Q: What does transition-state theory on HSE06-D3(BJ)//r2SCAN+rVV10 give for the reaction SiHCl3(g) → SiHCl2* + Cl* (dissociative adsorption) at the two atoms of the upper terrace's last dimer (bare Si and bare Si) on otherwise H-covered Si(001)-2×1 with rebonded SB steps (4.73 nm² cell) (remark: r2SCAN+rVV10 missed its lab check on barriers; a bare dimer is flat rather than buckled in some state)?
A: The log10 of the rate constant of crossing the barrier in s⁻¹ (from the adsorbed state, 800 °C) is 10.5 and the log10 of the rate constant of crossing the barrier in s⁻¹ (from the adsorbed state, 1000 °C) is 10.6.

Task: estimate the transition-state theory on rev-vdW-DF2//r2SCAN+rVV10 result for the reaction SiH2CH3* + H* → SiH2* + CH4(g) (elimination from an adsorbed fragment; the group's CH3 leaves with the other site's H) at the two atoms of one dimer (Ge-SiH2CH3 and Ge-H) on otherwise H-terminated Si(001)-(2×1) (2.36 nm² supercell) (remark: not checked against measurements).
Answer: log10 of the rate constant of crossing the barrier in s⁻¹ (400 °C) -4.5, log10 of the rate constant of crossing the barrier in s⁻¹ (600 °C) -0.5, log10 of the rate constant of crossing the barrier in s⁻¹ (800 °C) 2.0 and log10 of the rate constant of crossing the barrier in s⁻¹ (1000 °C) 3.7

Task: estimate the transition-state theory on HSE06-D3(BJ)//r2SCAN+rVV10 result for the reaction O-WF5* + Si2H6 → O-WHF4* + SiH2(SiH3)F (ligand swap with a co-reactant; following O-H* + WF6 → O-WF5* + HF; the grafted W is bonded to one O of the surface) on α-cristobalite SiO2(101) with 4.9 single silanols per nm² (1.63 nm² cell) (remark: not checked against measurements).
Answer: log10 of the rate constant of crossing the barrier in s⁻¹ (from the adsorbed state, 300 °C) 1.3 and log10 of the rate constant of crossing the barrier in s⁻¹ (from the adsorbed state, 400 °C) 2.8